Simulation summary

V5Ta3 intermetallic in P4/mmm, no. 123 was studied in OFR2, where its DOS near EF (about ±0.2 eV) equals 1.599 states/eV per atom.
Within DFT (r2SCAN), Sc2Sb4O8BrCl in I4/mmm is found to have a calculated lowest direct band-gap energy E_dir of 1.901 eV.
V8Mo in I4/mmm was studied in MACE-MPA-0 (machine-learned potential) (remark: without LO-TO splitting), where its highest-frequency Γ mode without LO–TO splitting equals 264 cm^-1.
Within revPBE0, MnGe2SSe2 in Imm2 is found to have a max. atomic spin moment ms of 4.521 μ_B.
Within MACE-MPA-0 (machine-learned potential), Zn2Cd3S3Se2 in Imm2, no. 44 is found to have a V/N of 25.1 A^3/atom.
strontium iron niobium oxide (Sr2FeNbO6) in C2/m, no. 12 (+1.2% uniaxial deformation along [010]) was studied in DFT-PBEsol (remark: not the ground state), where its total magnetic moment per atom equals 0.49 μB per atom.
Within DFT (r2SCAN), cobalt zinc cadmium silicide (Co6Zn2CdSi3) in Cmmm, no. 65 is found to have a V/N of 11.4 A^3/atom.
Within hybrid DFT (HSE06), PbHg2BeTe4 in R3m is found to have a formation enthalpy of -0.23 eV atom⁻¹.
LaY2RhPd2Al3 in Amm2, no. 38 was studied in DFT (r2SCAN), where its formation enthalpy equals -0.90 eV atom⁻¹.
RuN3O3Br in P63mc, no. 186 was studied in PET-MAD-S 1.6+D3(BJ) (machine-learned potential), where its C44 equals 4.77 GPa and its Hill-averaged Poisson ratio equals 0.227.
InB3AsPSb2 in I212121 was studied in MACE-MPA-0 (machine-learned potential), where its θD from elastic constants equals 315.6 K.
VPt3 in Pm-3m (+1% biaxial strain in the (001) plane) was studied in PBEsol+DMFT, where its maximum long-time d-shell magnetic moment in the paramagnetic phase equals 1.315 μ_B, its max. instantaneous d moment equals 2.195 μ_B and its mass enhancement m*/m equals 2.057.
Within hybrid DFT (HSE06), BaZnCd6 intermetallic in P4/mmm, no. 123 is found to have a V/N of 26.4 A^3/atom.
Within HLE17, L12 TiRh3 (shear strain of +5.4% between the [110] and [001] directions) is found to have a DOS near EF (about ±0.2 eV) of 0.999 states/eV per atom and an avg. Fermi velocity vF of 3.818 10⁵ m/s.
Within DFT-PBEsol, Co6Pd5Ni intermetallic in Immm, no. 71 (remark: doubtful: it relaxed to a cell whose proportions differ from the given one's by over 8%) is found to have a V/N of 12.3 A^3/atom.
indium telluride (In5Te6) in C2/m, no. 12 (-3% (010) biaxial strain) was studied in DFT-PBEsol, where its V/N equals 28.9 A^3/atom.